First-principles data

compound	symmetry	functional	remark	formation energy [eV per atom]
Cr4Se5S3	Cm	r2SCAN+rVV10	-	-0.6
Mg-Sc-Zn-Ga compound MgScZnGa	Pmmm	r2SCAN+SOC	-	-0.4
gallium aluminum antimonide (Ga7AlSb8)	R3m	r2SCAN meta-GGA	-	-0.2
Zr-Au-Ga compound ZrAuGa2	P4/mmm	OFR2	-	-0.5
barium copper telluride (BaCu2Te2)	I4/mmm	DFT-LDA	-	-0.7
barium zinc oxide (Ba2ZnO3)	Immm	HSE06 hybrid DFT	-	-2.0
In5AsSb4	Imm2	PET-OMAD-S+D3(BJ) (machine-learned potential)	-	0.0
Ti-Ni-Cd compound TiNi6Cd	P4/mmm	N12	-	-0.2
Sc2InTe2S2	C2/m	DFT-LDA	doubtful: it includes the strain energy of another functional's geometry	-1.2
Li2In2S3Se	C2	HSE06 hybrid DFT	-	-1.1
Ti-Pd compound TiPd7	I4/mmm	vdW-DF2	-	-0.3
V-W-Rh-Pt compound VWRhPt	Pmmm	PBEsol+SOC	doubtful: it includes the strain energy of another functional's geometry	-0.3